According to HSE06@PBE, a slab cut parallel to the (100) plane of ZrO2 (zirconia) (≈9-Å-thick layer) has an ionization energy of 6.27 eV.
According to MACE-MPA-0 (machine-learned potential), a neutral S interstitial in Cd4S3Se [P3m1] (32-atom cell, from the pure elements) has a formation energy of 1.37 eV.
At the AM05 level, the (110) face of MgCrO4 (magnesium chromate) [#141] (d_slab = 4.7 Å) (remark: doubtful) shows an electron affinity of 5.32 eV.
At the PBE level, a slab cut parallel to the (11-20) plane of Sb (antimony) (~9 Å thick, outermost Sb replaced by Sn) shows a work function of 4.05 eV.